| compound | symmetry | case | theory | remark | result |
|---|---|---|---|---|---|
| ZrSi2 | Cmcm | stoichiometric crystal | PBEsol + transition-state theory with r2SCAN vibrations | the same calculation in r2SCAN missed its lab check on diffusion in compounds; a lower path may exist | Arrhenius activation energy at 300 °C of the net-transport (not tracer) diffusivity of Zr (along c) 4.90 eV; log10 of the net-transport (not tracer) diffusivity of Zr in cm²/s at 100 °C (along c) -65.7; log10 of the net-transport (not tracer) diffusivity of Zr in cm²/s at 300 °C (along c) -42.6; log10 of the net-transport (not tracer) diffusivity of Zr in cm²/s at 400 °C (along c) -36.2 |
| ZrSi | Cmcm | 0.2 at.% excess Zr | r2SCAN + transition-state theory with r2SCAN vibrations | this method missed its lab check on diffusion in compounds; a lower path may exist | Arrhenius activation energy at 300 °C of the net-transport (not tracer) diffusivity of Zr (along a) 4.03 eV; log10 of the net-transport (not tracer) diffusivity of Zr in cm²/s at 100 °C (along a) -57.1; log10 of the net-transport (not tracer) diffusivity of Zr in cm²/s at 300 °C (along a) -38.1; log10 of the net-transport (not tracer) diffusivity of Zr in cm²/s at 400 °C (along a) -32.8; prefactor of the net-transport (not tracer) diffusivity of Zr (along a) 0.002 cm²/s; activation volume of the net-transport (not tracer) diffusivity of Zr (along a) 0.77 atomic volumes |
| Al3Zr | I4/mmm | Zr-rich by 0.2 at.%, D0_23 phase | PBEsol + transition-state theory with r2SCAN vibrations | the same calculation in r2SCAN missed its lab check on diffusion in compounds; may not be converged with the cell's size; a lower path may exist | Arrhenius activation energy at 300 °C of the net-transport (not tracer) diffusivity of Zr (along c) 3.36 eV; log10 of the net-transport (not tracer) diffusivity of Zr in cm²/s at 100 °C (along c) -48.5; log10 of the net-transport (not tracer) diffusivity of Zr in cm²/s at 300 °C (along c) -32.7; log10 of the net-transport (not tracer) diffusivity of Zr in cm²/s at 400 °C (along c) -28.3 |
| ZrAl | Cmcm | Zr excess of 0.2 at.% | RPBE + transition-state theory with r2SCAN vibrations | the same calculation in r2SCAN missed its lab check on diffusion in compounds; a lower path may exist | Arrhenius activation energy at 300 °C of the net-transport (not tracer) diffusivity of Zr (along c) 1.88 eV; log10 of the net-transport (not tracer) diffusivity of Zr in cm²/s at 100 °C (along c) -31.2; log10 of the net-transport (not tracer) diffusivity of Zr in cm²/s at 300 °C (along c) -22.3; log10 of the net-transport (not tracer) diffusivity of Zr in cm²/s at 400 °C (along c) -19.9 |
| Zr4Al3 | P6/mmm | 0.2 at.% excess Zr | r2SCAN + transition-state theory with r2SCAN vibrations | this method missed its lab check on diffusion in compounds; leaves out a mechanism that could be faster; a lower path may exist | Arrhenius activation energy at 300 °C of the net-transport (not tracer) diffusivity of Zr (along c) 3.31 eV; log10 of the net-transport (not tracer) diffusivity of Zr in cm²/s at 100 °C (along c) -44.9; log10 of the net-transport (not tracer) diffusivity of Zr in cm²/s at 300 °C (along c) -29.3; log10 of the net-transport (not tracer) diffusivity of Zr in cm²/s at 400 °C (along c) -24.9; prefactor of the net-transport (not tracer) diffusivity of Zr (along c) 0.8 cm²/s; activation volume of the net-transport (not tracer) diffusivity of Zr (along c) 0.51 atomic volumes |
| Zr2Si | I4/mcm | 0.2 at.% excess Si | r2SCAN + transition-state theory with r2SCAN vibrations | this method missed its lab check on diffusion in compounds; a lower path may exist | Arrhenius activation energy at 300 °C of the net-transport (not tracer) diffusivity of Zr (in the basal plane) 4.67 eV; log10 of the net-transport (not tracer) diffusivity of Zr in cm²/s at 100 °C (in the basal plane) -64.3; log10 of the net-transport (not tracer) diffusivity of Zr in cm²/s at 300 °C (in the basal plane) -42.7; log10 of the net-transport (not tracer) diffusivity of Zr in cm²/s at 400 °C (in the basal plane) -36.6; prefactor of the net-transport (not tracer) diffusivity of Zr (in the basal plane) 0.02 cm²/s; activation volume of the net-transport (not tracer) diffusivity of Zr (in the basal plane) 1.09 atomic volumes |